Q: What does SevenNet-l3i5 (machine-learned potential) give for Na substituting for Zr (site 3 of 3) in Hf3Zr2Sn (Pmm2) (1 in 8)?
A: The energy of substitution is 2.17 eV.

Q: What does DFT-PBE give for Cu substituting for Au (2-fold site) in Au2P3 (C2/m) (1 in 12)?
A: The energy of substitution is 0.20 eV.

Task: estimate the DFT-PBEsol result for the P<sub>S</sub> defect (site 3 of 3) in Pb<sub>3</sub>S<sub>2</sub>Se (P-1) (sublattice concentration 1/12) (remark: doubtful).
Answer: energy of substitution 1.60 eV

Q: What does optB86b-vdW give for the P<sub>Te</sub> defect in Mo<sub>2</sub>SSe<sub>2</sub>Te (P3m1) (sublattice concentration 1/4) (remark: doubtful: it includes the strain energy of another functional's geometry)?
A: The energy of substitution is 0.12 eV.

Task: estimate the MACE-MPA-0 (machine-learned potential) result for the Ga<sub>Si</sub> defect (site 5 of 6) in MoSi<sub>3</sub>C<sub>4</sub> (Cm) (sublattice concentration 1/12).
Answer: energy of substitution 1.25 eV

Q: What does DFT-PBEsol give for the Pd<sub>Pt</sub> defect in MnP-type platinum silicide (sublattice concentration 1/16)?
A: The energy of substitution is 0.15 eV.

Task: estimate the DFT-PBE result for the Bi<sub>Sn</sub> defect in MoSnS<sub>4</sub> (P-6m2) (sublattice concentration 1/4) (remark: doubtful: it includes the strain energy of another functional's geometry).
Answer: energy of substitution 1.33 eV

Q: What does DFT-PBE give for the Na<sub>Sr</sub> defect in Sr<sub>2</sub>TiTaO<sub>6</sub> (P4/mmm) (sublattice concentration 1/8)?
A: The energy of substitution is 1.37 eV.

Q: What does MACE-MPA-0 (machine-learned potential) give for the Cr<sub>Al</sub> defect in CsCl-type nickel monoaluminide (sublattice concentration 1/16)?
A: The energy of substitution is 1.77 eV.

Task: estimate the PET-OMAD-S (machine-learned potential) result for the Li<sub>Sn</sub> defect in SnPb<sub>3</sub>Te<sub>4</sub> (R3m) (sublattice concentration 1/4).
Answer: energy of substitution -0.77 eV

Task: estimate the DFT-r2SCAN result for the Si<sub>Al</sub> defect in In<sub>2</sub>GaAlP<sub>4</sub> (P3m1) (sublattice concentration 1/4) (remark: doubtful: it includes the strain energy of another functional's geometry).
Answer: energy of substitution 2.03 eV

Q: What does PET-OMat-S (machine-learned potential) give for the Al<sub>Si</sub> defect in La<sub>3</sub>Si<sub>2</sub> (P4/mbm) (sublattice concentration 1/12)?
A: The energy of substitution is 0.82 eV.

Task: estimate the PET-OMat-S (machine-learned potential) result for the Au<sub>Pd</sub> defect (site 1 of 3) in Pd<sub>5</sub>Ni (P-3m1) (sublattice concentration 1/20).
Answer: energy of substitution -0.16 eV

Task: estimate the SevenNet-l3i5+D3(BJ) (machine-learned potential) result for the N<sub>O</sub> defect in rhombohedral barium titanate (R3m) (sublattice concentration 1/21).
Answer: energy of substitution 4.88 eV

Q: What does DFT-r2SCAN give for the Si<sub>As</sub> defect in zinc-blende aluminum arsenide (F-43m) (sublattice concentration 1/27)?
A: The energy of substitution is 2.56 eV.

Q: What does DFT-PBEsol give for the Cr<sub>Ti</sub> defect (site 2 of 2) in HfTi<sub>2</sub>VO<sub>8</sub> (Cmm2) (sublattice concentration 1/4)?
A: The energy of substitution is 3.11 eV.

Task: estimate the MS2 result for the Te<sub>As</sub> defect in In<sub>2</sub>AlP<sub>2</sub>As (P3m1) (sublattice concentration 1/4) (remark: doubtful: it includes the strain energy of another functional's geometry).
Answer: energy of substitution 1.04 eV

Task: estimate the PET-OMAD-S (machine-learned potential) result for the Ga<sub>In</sub> defect in fcc indium (sublattice concentration 1/27).
Answer: energy of substitution 0.18 eV

Task: estimate the PET-MAD-S 1.6 (machine-learned potential) result for As substituting for S in TaMoS2Se2 (P-6m2) (1 in 8) (remark: doubtful: it includes the strain energy of another functional's geometry).
Answer: energy of substitution 2.19 eV

Task: estimate the AM05 result for the N<sub>C</sub> defect in HfTiC<sub>2</sub> (R-3m) (sublattice concentration 1/14) (remark: doubtful: it includes the strain energy of another functional's geometry).
Answer: energy of substitution -2.62 eV

Q: What does DFT-PBEsol give for V substituting for Mo (site 1 of 2) in MoN (P63/mmc) (1 in 16)?
A: The energy of substitution is -1.83 eV.

Q: What does MACE-MPA-0 (machine-learned potential) give for the Cs<sub>K</sub> defect in K<sub>2</sub>MgZnF<sub>6</sub> (I4/mmm) (sublattice concentration 1/6)?
A: The energy of substitution is 0.60 eV.

Q: What does r²SCAN+D3(BJ)-ATM give for Ge substituting for Sb (4-fold site) in beta-SbO2 (C2/c) (1 in 12) (remark: doubtful: it includes the strain energy of another functional's geometry)?
A: The energy of substitution is 1.17 eV.

Q: What does PET-OMat-S+D3(BJ) (machine-learned potential) give for the As<sub>S</sub> defect (site 3 of 3) in WMo<sub>3</sub>S<sub>3</sub>Se<sub>5</sub> (P3m1) (sublattice concentration 1/9)?
A: The energy of substitution is 1.56 eV.